| compound | space group | method | theoretical electronic band gap [eV] |
|---|---|---|---|
| orthorhombic Al2SnO5 | Pnnm | DFT-HSE06 | 4.37 |
| monoclinic N2H2O2 | C2/c | rev-vdW-DF2 | 3.44 |
| trigonal CaAs2O6 | P-31m | DFT-HSE06 | 5.71 |
| monoclinic CH2ClF | P2_1 | DFT-HSE06 | 7.70 |
| monoclinic C6H14N4 | P2_1/c | DFT-HSE06 | 5.49 |
| scheelite-type BaWO4 | I4_1/a | DFT-HSE06 | 6.32 |
| SrAl2As2O7 | R32 | DFT-HSE06 | 5.62 |
| rhombohedral AlSiS | R-3m | DFT-HSE06 | 1.49 |
| orthorhombic CuC4H4O4·H2O | Pmn2_1 | DFT-HSE06 | 4.06 |
| full-Heusler Cu2MnSn | - | DFT-r2SCAN | 0.00 |
| rhombohedral CdZnTeSe | R3m | G0W0 with spin-orbit coupling | 1.68 |
| rhombohedral Mg3Ga2Se6 | R3 | DFT-HSE06 | 2.38 |